When AlGaP2 (Pmc21, no. 26) (-1.2% uniaxial strain along [001]) is calculated with SevenNet-l3i5 (machine-learned potential), the strain energy is 1.353 meV per atom and the σ_uniaxial (tensile > 0) is -1.720 GPa.
When SiGe (Iba2) (+3.6% biaxial strain in the (001) plane, other dimensions held) is calculated with Tersoff (force field), the strain energy is 28.24 meV per atom and the mean in-plane stress σ∥ (positive = tensile) is 5.958 GPa.